| Compound | Case | Method | Remark | Result |
|---|---|---|---|---|
| GeH<sub>2</sub>⁻ formation by gas-phase elimination of atomic Cl from GeH<sub>2</sub>Cl⁻ | - | ωB97M-V//ωB97X-D3(BJ) | not checked against measurements | D(0 K) 4.30 eV |
| first intermediate in the aqueous cleavage of the Si-O bond of Si(OH)-O at a bridgehead of the cage Si(OSiH2O)3SiH (a cluster model of SiO2) by acid hydrolysis with H3O⁺ | 3 further explicit waters, etchant at 1 mol/L, associative path; at this point: adduct | B3LYP-D4/C-PCM | - | interatomic distance r(Si-O) for the bond to the departing group 1.654 angstrom |
| amorphous In-Ga oxide (In:Ga = 1:2) | Ga atom (bonded to 6 O at 1.86 to 2.20 Å), defect-free, quenched sample 1 | r2SCAN with semicore states | such values missed their lab check; a learned potential made the glass | ⁷¹Ga NMR quadrupolar coupling parameter C_Q 30.9 MHz |
| Ru(0001) (clean surface) | reaction TiCl4 → TiCl3* + Cl* at a full inhibitor layer of bis(dimethylamino)dimethylsilane (bound by SiMe2(NMe2)2 → SiC6H17N2* + ½ H2; 1.9 per nm²), less one molecule per cell,, 1.57 nm² supercell, gas pressure 10 Pa | transition-state theory on r2SCAN+rVV10 | not checked against measurements; the product can fall back, so it assumes a further step that takes 1 s; with estimated vibrations | log10 of the net turnover frequency in s⁻¹ at 150 °C, neglecting competing reactions 2.1; log10 of the net turnover frequency in s⁻¹ at 250 °C, neglecting competing reactions 1.9; log10 of the net turnover frequency in s⁻¹ at 350 °C, neglecting competing reactions 1.7 |
| P21/c Hf<sub>0.5</sub>Zr<sub>0.5</sub>O<sub>2</sub> with 6.25% of the cations replaced by Al and 6.25% by Ta | on a (001) polar-phase template at -2% epitaxial strain, in its own energetically favored orientation, one Hf<sub>14</sub>Zr<sub>14</sub>Al<sub>2</sub>Ta<sub>2</sub>O<sub>64</sub> quasirandom configuration | HSE06 on r2SCAN+rVV10 geometries | not checked against measurements | calculated band gap E<sub>g</sub> (counting any defect levels) 5.2 eV |
| the gas-phase protolysis MoF5 + HCl → MoClF4 + HF | - | transition-state theory with Eckart tunneling on PW6B95-D3(BJ)//ωB97X-D3(BJ) | the same calculation in ωB97M-V missed its lab check on rates | log10 rate constant (cm3 molecule-1 s-1, 100 °C, high-P limit) -14.6; log10 rate constant (cm3 molecule-1 s-1, 200 °C, high-P limit) -14.4; log10 rate constant (cm3 molecule-1 s-1, 300 °C, high-P limit) -14.2; log10 rate constant (cm3 molecule-1 s-1, 400 °C, high-P limit) -14.0 |
| clean (110) surface of molybdenum in comparison with amorphous SiO<sub>2</sub> bearing 4.1 OH per square nanometer | initial uptake of Mo(CO)6 after the inhibitor CF3COOH (100 Pa; a layer with a one-molecule gap in each cell wherever it stays), precursor pressure of 10 Pa | transition-state theory on optB88-vdW//r2SCAN+rVV10 (no better than guessing on published processes) | r2SCAN+rVV10 missed its lab check on sticking probabilities; first steps on ideal surfaces, not a film's selectivity; one patch of a glass that a learned potential made; the slab has a lower form; this approach missed its lab check on selectivity; uptake on Mo(110) is rough | log10 of the uptake rate ratio of Mo(110) to SiO<sub>2</sub> at 150 °C -2.6 |
| bare Ta(110) | ordered monolayer of the phosphonic acid C4H11O3P (R-PO(OH)2 → RPO3H* + ½ H2, R = butyl), 5.21 molecules per nm², 2 per cell | BEEF-vdW on rev-vdW-DF2 geometries | not checked against measurements; a proton has passed between the heads, so the equation gives their average form | reaction energy per molecule relative to the uncoated surface and gas-phase molecules (negative = favorable) -2.55 eV |
| ferroelectric orthorhombic hafnia | Ru<sub>i</sub> | DD-RSH-CAM | - | distance between Ru and its nearest neighbor O in the +5 charge state 1.88 angstrom; distance between Ru and its nearest neighbor O in the +4 charge state 1.89 angstrom; distance between Ru and its nearest neighbor O in the +3 charge state 1.94 angstrom; distance between Ru and its nearest neighbor O in the +2 charge state 2.01 angstrom; distance between Ru and its nearest neighbor O in the +1 charge state 2.00 angstrom; distance between Ru and its nearest neighbor O in the 0 charge state 2.01 angstrom |
| Si(110) with a monolayer of H (one on each outermost Si atom) | etch step (*Si)(*SiH)SiCl2 → the surface without it + SiCl2(g) (SiCl2 leaving; once the site has reacted with 1 HCl), simulation cell of 1.25 nm² | transition-state theory on r2SCAN+rVV10 | this method missed its lab check on barriers | base-10 logarithm of the rate constant k (s⁻¹) for crossing the activation barrier at 25 °C -13.2; base-10 logarithm of the rate constant k (s⁻¹) for crossing the activation barrier at 250 °C -1.5; base-10 logarithm of the rate constant k (s⁻¹) for crossing the activation barrier at 600 °C 4.7 |
| amorphous InGaZnO_x (In/Ga/Zn molar ratio 3/1/2) | O atom (bonded to 3 In; 3.24 Å from the defect) at interstitial H (charge +1; as a hydroxyl; nearest metals In at 2.4 Å, In at 2.6 Å, In at 2.8 Å, In at 2.9 Å and In at 3.4 Å) | LAK on r2SCAN geometries | such values missed their lab check; a learned potential made the glass | ¹⁷O QCC (C_Q) 4.36 MHz |
| a-InGaZnO<sub>4</sub> obtained at a quenching rate of 3 K ps⁻¹ | In atom (bonded to 6 O at 2.10 to 2.25 Å), defect-free quenched configuration #3 | r2SCAN with semicore states | such values missed their lab check, which had only other elements; a learned potential made the glass | ¹¹⁵In nuclear quadrupole coupling constant (C_Q) -213 MHz |
| first intermediate in the aqueous oxidation of the Si-Si bond of SiH2(OH)-SiH(SiH3)2 (a cluster model of silicon) by H2O2 | 3 further explicit waters, etchant at 1 mol/L, multistep oxidation; at this point: adduct | B3LYP-D4/C-PCM | - | length of the Si–Si bond to the leaving group 2.367 angstrom |
| c-In<sub>2</sub>O<sub>3</sub> | erbium incorporated on the indium sublattice, In(C2) site, charge q = 0, n<sub>def</sub> = 1e20 cm⁻³ | PBEsol (partly with r2SCAN force constants) + T-matrix and Boltzmann transport | the same calculation in r2SCAN missed its lab check | lattice thermal conductivity at 300 K with a boundary scattering length of 20 nm 3.52 W/mK; lattice thermal conductivity at 300 K with a boundary scattering length of 100 nm 5.84 W/mK; lattice thermal conductivity at 300 K with a boundary scattering length of 1000 nm 9.78 W/mK |
| gaseous RuHCl | name: chlorohydridoruthenium | PBE0-D3(BJ)//ωB97X-D3(BJ) | not checked against measurements; a ground state's spin is unsure | IE_v 9.71 eV; adiabatic IP 8.44 eV; E(neutral) − E(anion) with both at the neutral equilibrium geometry 2.03 eV; AEA 2.10 eV |
| amorphous SiO<sub>2</sub> with 4.1 OH/nm² | reaction O-H* + MoOF4 → O-MoOF3* + HF at a full inhibitor layer of bis(dimethylamino)dimethylsilane (bound by SiMe2(NMe2)2 + H* → SiC4H12N* + C2H7N; 2.1 per nm²), less one molecule per cell,, 1.45 nm² supercell, gas pressure 10 Pa | transition-state theory on r2SCAN+rVV10 | not checked against measurements; one patch of a glass that a learned potential made; the reference layer relaxed to a lower form; the slab has a lower form; with estimated vibrations | log10 of the net turnover frequency in s⁻¹ at 250 °C, neglecting competing reactions -0.4; log10 of the net turnover frequency in s⁻¹ at 400 °C, neglecting competing reactions -0.2; log10 of the net turnover frequency in s⁻¹ at 550 °C, neglecting competing reactions -0.1 |